{"formula": "low-density non-crystalline InGaZnO4 (mass density 5.24 g/cm³)", "case": "In atom (bonded to 5 O; 3.23 Å from the defect) at an O vacancy (charge +2; the missing O was bonded to 1 In, 1 Ga and 1 Zn; nearest metals Ga at 2.1 Å, In at 2.4 Å, Zn at 2.4 Å, Zn at 2.8 Å and In at 3.2 Å)", "xc": "LAK on r²SCAN geometries", "remark": "such values missed their lab check, which had only other elements; a learned potential made the glass", "indium-115 quadrupolar coupling C_Q [MHz]": -197}